Calculated properties

Calculations on AlMe3 adsorbed on TiN(111), with a full layer of NH in the places of the next N (coverage 1.08 per nm², intact) with r2SCAN+rVV10 (remark: an idealized termination) yield a shortest bond from adsorbate Al to surface N of 2.04 Å and a largest change in Al-C bond length on adsorption of 0.052 Å.
With r2SCAN+rVV10, we obtain for AlMe2Cl adsorbed on θ-TaN(0001), with a full layer of NH in the places of the next N (coverage 1.12 per nm², intact) (remark: an idealized termination) a shortest bond from adsorbate Al to surface N of 1.99 Å, a shortest hydrogen bond (N-H···Cl, from the surface's H to the acceptor) of 2.49 Å, a largest change in Al-Cl bond length on adsorption of 0.123 Å and a largest change in Al-C bond length on adsorption of 0.043 Å.